DFT results

[r2SCAN+rVV10] Cs2PuBr4F2 (C2/m, monoclinic): closest Pu–F contact distance = 2.08 Å, closest Pu–Br contact distance = 2.79 Å, closest Cs–F contact distance = 3.02 Å
[r2SCAN+U] Na2NiF5 (C2/c, monoclinic): EFG Vzz (Na) = 0.54 ×10²¹ V/m², η of the EFG at Na = 0.32, Na quadrupolar coupling constant CQ (absolute value) = 1.35 MHz, highest nuclear quadrupole resonance frequency of sodium = 0.688 MHz, EFG Vzz (Ni) = -9.89 ×10²¹ V/m², η of the EFG at Ni = 0.07